First-principles data

When CrRhSn2 [P-3m1] is calculated with r2SCAN, the net magnetization is 0.0 μ_B/atom.

We ran r2SCAN on the Co2NiGa3(10-10) surface [P-3m1] and found that its surface formation energy is 1.8 J/m2.

When Tl4SiO4 [P213] is calculated with r2SCAN, the average volume per atom is 21 Å³/atom.

When wurtzite-derived CdGeN2 is calculated with a photovoltaic cell's simulation (drift-diffusion, with HSE06's gap and AMSET on r2SCAN's bands), the PCE under a 520 nm laser is 50.4 %, the FF under 520 nm laser irradiation is 72 %, the short-circuit current per unit incident power under 520 nm laser illumination is 396 mA/W and the open-circuit photovoltage under laser excitation at 520 nm is 1.76 V.

We ran r2SCAN on BaZn2S3 [Pca21] and found that its ρ is 4.11 g/cm3 and its E_coh per atom is 3.71 eV/atom.

When Cu2NiSnS4 (phase not stated) is measured, the optical gap is 1.35 eV (direct, Cu-rich and Ni-poor film, Tauc plot). We ran r2SCAN on Cu2NiSnS4 [Fmm2] and found that its calculated Eg is 0.0 eV.

We ran r2SCAN on Li2HgO2 [R-3m] and found that its enthalpy of formation is -1.4 eV/atom.

We ran r2SCAN+U on CoGaO3 [R-3] (without spin polarization) and found that its enthalpy of formation is -1.6 eV/atom.

We ran r2SCAN on Ba2LaSnTe2 [P-3m1] and found that its average volume per atom is 41 Å³/atom.

We ran r2SCAN on Mn2GaB2 [Cmmm] and found that its largest site-resolved magnetic moment is 2.81 μ_B, its net magnetization is 0.00 T, its magnitude of the spin polarisation of the Fermi-level density of states is 0.00 % and its energy of the lowest non-ferromagnetic order relative to the ferromagnetic state is -122.8 meV per magnetic atom.

When the (21-30) surface of CaBe5P4 [P63mc] is calculated with r2SCAN, the surface formation energy is 0.6 J/m2.

When the Nb3O2Br2F9(01-2) surface [P-1] is calculated with r2SCAN+rVV10 (remark: perhaps lowered by a distortion), the surface formation energy is 0.2 J/m2.

When Ti12MnC6 [R-3] is calculated with r2SCAN (remark: the magnetic order is undecided), the net magnetization is 0.2 μ_B/atom.

We ran B3LYP on Ir2WO6 [P42/mnm] and found that its calculated Eg is 1.1 eV.

Measurements on CsGe (cubic, P-43n) find a density of 4.28 g/cm³. We ran HSEsol on CsGe [I41/acd] and found that its calculated minimum vertical gap between the valence and conduction bands is 1.40 eV, its calculated Eg^SOC is 1.40 eV, its ρ is 4.58 g/cm3 and its E_hull (compound itself excluded from the hull) is 12 meV per atom.

We ran r2SCAN+U on CaTiP2O6 [P-1] and found that its calculated Eg is 0.7 eV.